Calculated properties

compound & system & functional & remark & ⁶⁷Zn NQCC (C_Q) [MHz] \\
\hline
amorphous Ga-Zn mixed oxide with a molar Ga-to-Zn ratio of 2:1 & Zn atom (bonded to 4 O; 2.63 Å from the defect) at interstitial H (charge -1; as a hydroxyl; nearest metals Ga at 2.5 Å, Ga at 2.5 Å, Zn at 2.6 Å, Zn at 2.7 Å and Ga at 3.1 Å) & LAK on r2SCAN geometries & such values missed their lab check; a learned potential made the glass; metals trap two of the electrons, and in HSE06 such forms are almost never as stable as charge +1; includes a lasting rearrangement of the glass & -14.2 \\